Calculated properties

LDA predicts that Rb2CsTcO4 in I-4 has an effective mass of electrons of 1.39 m_0.

r²SCAN+SOC predicts that AlCNbZr in P63mc has an average DOS within approximately ±0.2 eV of the Fermi level of 0.325 states/eV per atom.

optB86b-vdW gives AlBNP in Pmm2 (-2.4% uniaxial strain along [001]) a calculated electronic band gap of 0.0 eV.

SevenNet-0 (machine-learned potential) gives Bi2Se7Sr2 in Imma a bulk elastic modulus of 36 GPa.

HSE06 predicts that NbVW in P-3m1 (+1.8% shear strain between [0001] and [1-100]) has a min. optical phonon freq. at Γ (imag. as negative) of 131.7 1/cm.

LDA predicts that Co7Ge in Fm-3m has an average DOS within approximately ±0.2 eV of the Fermi level of 1.711 states/eV per atom, a largest atomic spin magnetic moment of 0.001 Bohr magnetons and a spin polarisation of the electronic states near the Fermi level of -61.74 %.

PBEsol gives LuScZnIn in I4/mmm (+3% biaxial strain in the (110) plane, other dimensions held) (remark: without LO-TO splitting) a highest-frequency Γ mode without LO–TO splitting of 189 1/cm.

HISS gives HfN3TiV in P3m1 a bulk elastic modulus of 265 GPa.